Simulation summary

## borophosphosilicate glass with three B and two P to 14 Si (modelled as Si28B6P4O75), one CH4 molecule, at one cell's bottleneck, centred 2.88 Å from the nearest atom of the undisturbed glass, closest contact H to O 2.45 Å, at the transition state
r²SCAN+rVV10 results
remark: the glass is a bond-switching model; bonds of the glass change; the gas only turns or shifts at the saddle; counted from a lower form of the glass
Bader charge of the molecule: 0.01 e
longest bond length in the molecule: 1.091 Å
largest displacement of an atom of the glass: 1.32 Å
strain energy of the glass: 1.19 eV